| formula | system | theory | remark | result |
|---|---|---|---|---|
| hydroxylated monoclinic ZrO2(-111), with 4.5 bridging OH per nm² | reaction O-Zr(NMe2)3* → O-Zr(NMe2)(NMeCH2)* + HNMe2 (hydrogen transfer between ligands; following O-H* + Zr(NMe2)4 → O-Zr(NMe2)3* + HNMe2; the grafted Zr is bonded to two O of the surface), 1.33 nm² cell | RPBE//r²SCAN+rVV10 | not checked against measurements | reaction barrier 1.53 eV; E$_{b}$,rev referenced to the adsorbed products 0.61 eV; overall reaction barrier, maximum energy rise from any state to a subsequent state, including product desorption 1.53 eV |
| a-InGaZnO$_{4}$ at a low density of 4.75 g/cm³ | Ga atom (neighbours O at 1.84, 1.86, 1.91 and 1.94 Å; nearest metal Ga at 2.81 Å; 3.99 Å from the defect) at an O vacancy (charge +1; the missing O was bonded to 1 Ga and 2 Zn; nearest metals Ga at 1.8 Å, Zn at 2.6 Å, Zn at 2.8 Å, In at 3.0 Å and Ga at 3.7 Å) | LAK on r²SCAN geometries | a learned potential made the glass; this form is never the stable one in HSE06 | atomic s spin population ρ$_{s}$ in the PAW sphere 0.001 electrons; p spin population ρ$_{p}$ inside the atom's PAW sphere -0.001 electrons; d-orbital spin population in the atom's PAW sphere 0.002 electrons |
| Al/Gd co-doped ZrO$_{2}$ (6.25/6.25 cat.%, antipolar o-phase, Pbca) with 3.12% of its O sites vacant for charge balance | σ = 0, single SQS configuration, Zr$_{28}$Al$_{2}$Gd$_{2}$O$_{62}$ | r²SCAN+rVV10 | - | effective CN of O 3.3; average bond length of O 2.127 Å |
| β-SiC | B interstitial (B$_{i}$), in the q = +3 charge state | hybrid DFT (HSE06) | - | separation between the boron atom and each of its 4 nearest carbon atoms 1.74 Å; B–C stretching force constant for the 4 nearest C neighbors 1.9 eV/Å²; separation between the boron atom and each of its 6 nearest silicon atoms 2.30 Å; B–Si stretching force constant for the 6 nearest Si neighbors 5.9 eV/Å² |